Computed values

Compound, Space group, Theory, Remark, ΔHf [eV/atom], measured
wolframite-type MgMoO4, P2/c, AM05, doubtful: it includes the strain energy of another functional's geometry, -2.25, MgMoO4 (C2/m): formation enthalpy -1400.1 kJ/mol (298 K)
SrCa2Ga4 intermetallic, "Immm, #71", r2SCAN-L, -, -0.53, -
chromium molybdenum boride CrMoB2, "Amm2, #38", RPA@PBEsol, doubtful: it includes the strain energy of another functional's geometry, -0.48, -
lutetium yttrium oxide LuYO4, "Cm, #8", MACE-MPA-0 (machine-learned potential), -, -3.16, -
niobium nickel silicide NbNiSi, "Imm2, #44", RPA@r2SCAN, -, -0.62, -
Nb5Mo intermetallic, "P-3m1, #164", MACE-MPA-0 (machine-learned potential), -, -0.04, -
HgSnZnSe3, P3m1, PET-OMat-S (machine-learned potential), -, -0.29, -
Fe7Co5MnNi intermetallic, "P4mm, #99", PET-OMat-S (machine-learned potential), -, -0.01, -
tin mercury zinc telluride SnHg2ZnTe4, "R3m, #160", DFT (r2SCAN), -, -0.20, -
VNbWRu3 intermetallic, "P4mm, #99", PET-MAD-S 1.6 (machine-learned potential), -, -0.16, -
lithium titanium lead oxide LiTiPb2O6, "R3, #146", DFT (r2SCAN), -, -1.88, -
Rb2TeO2F4, "I4/m, #87", SevenNet-0 (machine-learned potential), -, -2.07, -
tantalum vanadium zirconium selenide TaVZr2Se8, "P-1, #2", r2SCAN+rVV10, -, -1.21, -
In2Ag2Sn3 intermetallic, "I4/mmm, #139", DFT (r2SCAN), -, 0.12, -
Fe2Co2Al intermetallic, "R-3m, #166", DFT (LDA), -, -0.24, -
TiCo4Al3, I4/mmm, SevenNet-l3i5 (machine-learned potential), -, -0.65, -